Calculated properties

1. ordered Mg0.5Zn0.5O (#26), B atom occupying a Zn lattice site, chemically ordered alloy: r2SCAN with HSE06 band edges + a hydrogenic model with r2SCAN's band mass (remark: the host's gap may be too narrow; this method missed its lab check) E(1+/0) - E_VBM 3.78 eV, E_CBM - E(1+/0) 0.08 eV
2. a-In-Zn-O (cation ratio In:Zn = 5:1), O atom (bonded to 4 In; 3.08 Å from the defect) at an O vacancy holding one H (charge +1; as H on metal; the missing O was bonded to 3 In and 1 Zn; nearest metals In at 1.8 Å, In at 2.0 Å, Zn at 2.2 Å, In at 2.4 Å and In at 3.4 Å): LAK on r2SCAN geometries (remark: such values missed their lab check; a learned potential made the glass; includes a lasting rearrangement of the glass; the sign means little, as η is near 1) C_Q (e²qQ/h) of ¹⁷O 1.77 MHz
3. wurtzite Al₀.₆₇Sc₀.₃₃N co-doped with Ca (8.33% of cation sites) and Ti (8.33% of cation sites), zero pressure, one Al₂₄Sc₁₆Ti₄Ca₄N₄₈ SQS, single-domain state: r2SCAN+rVV10 (remark: not checked against measurements) piezoelectric tensor element e31 -0.67 C m⁻², piezoelectric tensor element e15 -0.20 C m⁻², e31,f -3.05 C m⁻²
4. Ge(110), with one H on each top Ge atom, etch step (*Ge)(*GeH)2Ge• + CCl4(g) → (*Ge)(*GeH)2GeCl + CCl3(g) (the dangling bond taking Cl from CCl4), 1.36 nm² cell: RPBE//r2SCAN+rVV10 (remark: not checked against measurements) E_ads of the reactant (negative if bound) 0.18 eV, reaction energy from separated reactants to separated products -0.70 eV, adsorbed product complex energy with respect to the isolated reactants -0.55 eV, desorption energy E_des of the volatile product -0.14 eV
5. Si3N4 on the polar faces of Al0.25Ga0.75N, added Se atom (bonded to 2 Si at 2.27 to 2.29 Å and 1 Al at 2.38 Å; 1.4 Å into the amorphous Si3N4 from the interface at the metal face (0001) of Al0.25Ga0.75N) at an N dangling bond (backed by two Si and one Al) with Se in place of the N (charge 0; 1.4 Å into the amorphous Si3N4 from the interface at the metal face (0001) of Al0.25Ga0.75N) in a stack: r2SCAN ΔSCF on HSE06 geometries (remark: atoms' shifts narrowly missed their lab check; one small model of the interface) Se 3d BE shift with respect to H₂Se vapour (energy zero: Al₀.₂₅Ga₀.₇₅N valence band maximum for the solid, vacuum level for the vapour) -9.48 eV
6. F/NH-terminated β-Si₃N₄(0001) (6.0 F/nm², 6.0 NH/nm²), ligand transfer F* + AlCl3 → Cl* + AlFCl2, which hands Cl to a top Si atom (originally bonded to 3 N and 1 F), simulation cell with a 1.50 nm² cross-section parallel to the surface: ωB97M-V//r2SCAN+rVV10 with a CCSD(T) cluster correction (remark: not checked against measurements) reactant adsorption energy before reaction (negative means binding) -1.04 eV, reaction energy from the separated reactants to the separated products 0.38 eV, final-state energy before desorption, relative to the separated reactants -0.73 eV, desorption energy of the product molecule 1.12 eV
7. a-Ga-Zn-O (cation ratio Ga:Zn = 5:1), O atom (bonded to 3 Ga; 2.76 Å from the defect) (the lower in coupling of 2 such) at an O vacancy holding one H (charge -1; as H on metal; the missing O was bonded to 3 Ga; nearest metals Ga at 1.6 Å, Ga at 2.1 Å, Ga at 2.2 Å, Zn at 3.2 Å and Ga at 3.6 Å): r2SCAN meta-GGA (remark: such values missed their lab check; a learned potential made the glass; metals trap two of the electrons) C_Q (e²qQ/h) of ¹⁷O 5.82 MHz, asymmetry parameter η of the electric field gradient tensor 0.15
8. a parallel bilayer of MgI2 in AbC CaB stacking, sites lettered from the bottom, anions in capitals: r2SCAN+rVV10 (remark: not checked against measurements) relative stacking energy (AbC AbC taken as zero) 63.59 meV per unit cell, interlayer separation measured between the facing planes of atoms 4.254 Å